Computed values

tetragonal Ba₂Mg₃In₄Al in P4̄m2
functional: r2SCAN meta-GGA
interband ε_2 at 3 eV: 13
interband ε_2 at 5 eV: 3.3

tetragonal Mg₂Au₉Zn in P4/mmm
functional: r2SCAN meta-GGA
interband ε_2 at 0.5 eV: 67
interband ε_2 at 0.75 eV: 24
interband ε_2 at 1 eV: 11
interband ε_2 at 1.25 eV: 6.3
interband ε_2 at 1.5 eV: 4.3
interband ε_2 at 2 eV: 5.8

Hf4PN3 in P63/mmc
functional: r2SCAN meta-GGA
interband ε_2 at 3 eV: 5.4
interband ε_2 at 5 eV: 5.8

tetragonal HfCuBi in I4/mmm
functional: r²SCAN+rVV10
interband ε_2 at 3 eV: 14
interband ε_2 at 5 eV: 8.8

Rh5InAl4 in P4/mmm
functional: r2SCAN meta-GGA
interband ε_2 at 3 eV: 11
interband ε_2 at 5 eV: 5.4

cubic BaPt₄Si₁₂ in Im3̄
functional: r2SCAN meta-GGA
interband ε_2 at 0.5 eV: 125
interband ε_2 at 0.75 eV: 67
interband ε_2 at 1 eV: 47
interband ε_2 at 1.25 eV: 26
interband ε_2 at 1.5 eV: 13
interband ε_2 at 2 eV: 10

orthorhombic Ir₅Al in Cmmm
functional: r2SCAN meta-GGA
interband ε_2 at 0.5 eV: 92
interband ε_2 at 0.75 eV: 72
interband ε_2 at 1 eV: 63
interband ε_2 at 1.25 eV: 56
interband ε_2 at 1.5 eV: 50
interband ε_2 at 2 eV: 39

VRhGe in P4/nmm
functional: r2SCAN meta-GGA
interband ε_2 at 3 eV: 18
interband ε_2 at 5 eV: 11

orthorhombic YRhGa in Pnma
functional: r2SCAN meta-GGA
interband ε_2 at 0.5 eV: 40
interband ε_2 at 0.75 eV: 41
interband ε_2 at 1 eV: 30
interband ε_2 at 1.25 eV: 26
interband ε_2 at 1.5 eV: 21
interband ε_2 at 2 eV: 17

V4NiAuC2 in P-6m2
functional: r2SCAN meta-GGA
interband ε_2 at 0.5 eV: 70
interband ε_2 at 0.75 eV: 47
interband ε_2 at 1 eV: 37
interband ε_2 at 1.25 eV: 39
interband ε_2 at 1.5 eV: 37
interband ε_2 at 2 eV: 34

tetragonal Sc₄Rh₃Al in P4/mmm
functional: r2SCAN meta-GGA
interband ε_2 at 0.5 eV: 86
interband ε_2 at 0.75 eV: 52
interband ε_2 at 1 eV: 32
interband ε_2 at 1.25 eV: 23
interband ε_2 at 1.5 eV: 16
interband ε_2 at 2 eV: 8.5

Y3Cu8Al3 in Immm
functional: r2SCAN meta-GGA
interband ε_2 at 3 eV: 10
interband ε_2 at 5 eV: 6.9